crystal  symmetry  method  remark  result
ordered Ba0.5Sr0.5HfO3  P4/mmm, tetragonal  MACE-MPA-0+D3(BJ) (machine-learned potential)  -  formation enthalpy -3.62 eV atom⁻¹
PbAl2ZrO6  R32, rhombohedral  SevenNet-l3i5 (machine-learned potential)  without LO-TO splitting  maximum zone-center phonon frequency (no LO-TO splitting) 740 cm-1